DFT results

GGA-PBE predicts that W7Mo [C2/m] (+0.8% uniaxial strain along [010]) has a longest distance from W to its first shell of neighbours of 2.767 Å and a mean transverse strain of -0.233 %.
PBE+D3(BJ) gives monoclinic MoTe8W3 [Pm] (pressure: 2 GPa) a longest distance from W to its first shell of neighbours of 2.847 Å and a change in volume of -3.661 %.
GGA-PBE predicts that orthorhombic Br3ClO10Pb6W2 [Amm2] has a longest distance from W to its first shell of neighbours of 1.939 Å.
rVV10 gives monoclinic Mo3O12W [Pm] (-2.4% equibiaxial strain in (001)) a longest distance from W to its first shell of neighbours of 2.017 Å and a strain normal to the (001) plane of 4.149 %.
GGA-PBE predicts that orthorhombic N8W3 [Cmmm] (+1% equibiaxial strain in (100)) has a longest distance from W to its first shell of neighbours of 2.270 Å and a strain normal to the (100) plane of -0.639 %.
PBE+D3(BJ) gives W2Mo2SSe7 [Cm] (-0.75% biaxial strain in the (100) plane) a longest distance from W to its first shell of neighbours of 2.536 Å and a strain normal to the (100) plane of 0.299 %.
r²SCAN gives orthorhombic Si4TiW [Amm2] (-3.6% equibiaxial strain in (001)) a longest distance from W to its first shell of neighbours of 2.799 Å and a strain normal to the (001) plane of 5.882 %.
GGA-PBE predicts that CoWP [Pnma] has a longest distance from W to its first shell of neighbours of 3.096 Å.
r2SCAN+rVV10 gives monoclinic PtS4W [P2/m] (pressure: 1.5 GPa) a longest distance from W to its first shell of neighbours of 2.422 Å and a change in volume of -3.525 %.
DFT-LDA predicts that orthorhombic GeSiW [Cmcm] (ε_[100] = +1.6%, uniaxial) has a longest distance from W to its first shell of neighbours of 2.704 Å and a mean transverse strain of -0.216 %.
DFT-LDA gives orthorhombic O6Sb2W [Aea2] (-1% equibiaxial strain in (001)) a longest distance from W to its first shell of neighbours of 2.044 Å and a strain normal to the (001) plane of 0.611 %.
r²SCAN gives VWSi4 [C2/m] (+3% uniaxial strain along [010]) a longest distance from W to its first shell of neighbours of 2.623 Å and a mean transverse strain of -0.811 %.
GGA-PBEsol gives WMo2Si6 [C222] (-0.75% biaxial strain in the (010) plane) a longest distance from W to its first shell of neighbours of 2.670 Å and a strain normal to the (010) plane of 0.383 %.
DFT-LDA predicts that monoclinic MoNb2W [P2/m] (-3.6% equibiaxial strain in (100)) has a longest distance from W to its first shell of neighbours of 2.888 Å and a strain normal to the (100) plane of 5.080 %.
GGA-PBEsol predicts that orthorhombic Re7W [Pmmm] (ε_[100] = -1.5%, uniaxial) has a longest distance from W to its first shell of neighbours of 2.790 Å and a mean transverse strain of 0.454 %.
PBE+D3(BJ) gives orthorhombic MoSe4W [Pmma] (+3% equibiaxial strain in (100)) a longest distance from W to its first shell of neighbours of 2.554 Å and a strain normal to the (100) plane of -1.134 %.
GGA-PBE predicts that monoclinic PtSi4Ta2W [Pm] (ε_[010] = +0.75%, uniaxial) has a longest distance from W to its first shell of neighbours of 2.619 Å and a mean transverse strain of -0.356 %.
r²SCAN predicts that orthorhombic Nb2O8VW [Cmm2] has a longest distance from W to its first shell of neighbours of 2.083 Å.
GGA-PBE gives monoclinic AgTa3W4 [Pm] (ε_[010] = +0.5%, uniaxial) a longest distance from W to its first shell of neighbours of 3.330 Å and a mean transverse strain of -0.162 %.
rev-vdW-DF2 gives monoclinic MoTe4W [C2/m] (ε_[010] = +1.5%, uniaxial) a longest distance from W to its first shell of neighbours of 2.744 Å and a mean transverse strain of -0.327 %.
GGA-PBE gives monoclinic Ge4WZr [P2] (+1% equibiaxial strain in (001)) a longest distance from W to its first shell of neighbours of 2.954 Å and a strain normal to the (001) plane of -0.490 %.
r²SCAN predicts that orthorhombic Si4Ti3W [Pmm2] (pressure: 4 GPa) has a longest distance from W to its first shell of neighbours of 2.964 Å and a change in volume of -2.455 %.
r²SCAN predicts that monoclinic Ta2TiW3 [P2/m] (-1.2% equibiaxial strain in (100)) has a longest distance from W to its first shell of neighbours of 3.226 Å and a strain normal to the (100) plane of 1.300 %.
r²SCAN gives monoclinic Ge2Si4W3 [Cm] (+1.5% equibiaxial strain in (100)) a longest distance from W to its first shell of neighbours of 2.742 Å and a strain normal to the (100) plane of -0.476 %.
r²SCAN gives orthorhombic MoW [Ama2] (+1.6% equibiaxial strain in (010)) a longest distance from W to its first shell of neighbours of 3.149 Å and a strain normal to the (010) plane of -1.406 %.
r²SCAN predicts that orthorhombic C5HfTa2W2 [Imm2] has a longest distance from W to its first shell of neighbours of 2.231 Å.
PBE+D3(BJ) predicts that monoclinic Re2Te8TiW [Pm] (pressure: 0.5 GPa) has a longest distance from W to its first shell of neighbours of 2.891 Å and a change in volume of -1.019 %.
GGA-PBE predicts that orthorhombic GeMoSi3W [Amm2] (ε_[001] = -2.25%, uniaxial) has a longest distance from W to its first shell of neighbours of 2.663 Å and a mean transverse strain of 0.406 %.
PBE+D3(BJ) gives WMoS2Se2 [Pm] (+1.5% uniaxial strain along [100]) a longest distance from W to its first shell of neighbours of 2.537 Å and a mean transverse strain of -0.319 %.
PBE+D3(BJ) predicts that monoclinic S5Te3W4 [Pm] (pressure: 1 GPa) has a longest distance from W to its first shell of neighbours of 2.715 Å and a change in volume of -1.866 %.
r2SCAN+D3(BJ) gives orthorhombic Mo2Se8TaW [Pmm2] (+2.25% equibiaxial strain in (010)) a longest distance from W to its first shell of neighbours of 2.556 Å and a strain normal to the (010) plane of -0.870 %.
r²SCAN predicts that orthorhombic HfO4W [Cmmm] (-1% equibiaxial strain in (001)) has a longest distance from W to its first shell of neighbours of 2.051 Å and a strain normal to the (001) plane of 1.238 %.